Task: estimate the DFT-r2SCAN result for ScYCs₂S₄ in P3̄m1 (remark: without LO-TO splitting).
Answer: top optical phonon 337 cm-1

Q: What does DFT-PBEsol give for GaCo₆Mo in P4/mmm?
A: The bulk modulus is 264 GPa.

Q: What does WC give for Al₃GaCu₂ in P4̄m2?
A: The volume is 15.7 Å³/atom.

Q: What does TASK give for ZnBeI₂Br₂ in C2?
A: The hole mass (harmonic mean over directions) is 1.865 m_e.

Task: estimate the PBEsol+DMFT result for InCdTi₁₀ in C2/m (-3% uniaxial strain along [100]).
Answer: largest lasting moment of a d shell in the paramagnet 0.593 μB, largest instantaneous moment of a d shell 1.771 μB and mass enhancement of the quasiparticles 1.349

Task: estimate the DFT-HSE06 result for SnCs₂Se₃ in Cmcm.
Answer: energy of formation -0.97 eV/atom

Q: What does SG4 give for Ga₂VTi₃N₂ in P3m1?
A: The energy of formation is -1.21 eV/atom.

Task: estimate the DFT-HSE06 result for NaIr2 in Fd-3m.
Answer: energy of formation 0.37 eV/atom